According to RPA on RPBE's orbitals, for r2SCAN's lowest face, rhombohedral Li2PtAl2 (R-3m) has a surface energy in the random phase approximation of 0.87 J/m^2.
According to r2SCAN+rVV10, monoclinic Sc8Co2Ru(010) surface (C2/m) (NM calculation) has a work function φ of 3.46 eV.
At the hybrid DFT (HSE06) level, monoclinic K2Ge2O5 (P21/c) shows a heat of formation of -1.80 eV atom⁻¹.
At the r2SCAN+rVV10 level, cubic Cu4TiTe4 (P-43m) shows a D_calc of 6.40 g/cm³, a ΔE vs. competing phases of 27 meV atom⁻¹ and an energy of cohesion of 3.79 eV atom⁻¹.
According to DFT (r2SCAN), Sc5Pt26Bi10 (I4) has a heat of formation of -0.68 eV atom⁻¹.
At the DFT (r2SCAN) level, orthorhombic RbBiSiO5 (Pna21) shows a heat of formation of -1.96 eV atom⁻¹.
At the the study of a defect (r2SCAN+rVV10, against HSE06's band edges, with one trapped carrier's self-interaction removed) level, a P atom occupying a S lattice site in monoclinic LiAgSiS3 (P21/c) shows an acceptor PL peak energy of 2.15 eV and a ΔE_f of the defect at midgap under optimal growth conditions for its formation of 1.04 eV.
According to DFT (r2SCAN), cubic UMo26 (Im-3m) has a shear modulus G of 121 GPa and an elastic modulus of 316 GPa.
At the hybrid DFT (HSE06) level, hexagonal Zr3N2F6 (P-62m) shows a calculated E_gap of 4.38 eV.
At the DFT (r2SCAN) level, the (10-12) surface of Pt3AgSn4 (P-3m1) shows a surface formation energy of 1.02 J/m^2.
According to r2SCAN+U, triclinic Cr8PaTiSn7As7O48 (P1) has a heat of formation of -2.01 eV atom⁻¹.
At the DFT (r2SCAN) level, triclinic Na2AgAl13Te20 (P1) shows a calculated smallest direct gap of 1.58 eV.
According to r2SCAN+rVV10, the (210) surface of KBiSe2 (Fd-3m) has a surface formation energy of 0.40 J/m^2.
At the DFT (r2SCAN) level, rhombohedral Ir7Si4 (R-3m) (slab: large) shows an E_ads(H2O) − E_ads(NH3) (r2SCAN) of 0.68 eV.
According to HSE06 with spin-orbit coupling where it matters, at 300 K, SrMgSbCl (P4/nmm) has a m*_DOS,h (HSE06) of 1.12 m0.
At the DFT (r2SCAN) level, a neutral Cd vacancy in tetragonal RbCdAs (P4/nmm) (Cd-rich conditions) shows an E_form of 1.61 eV.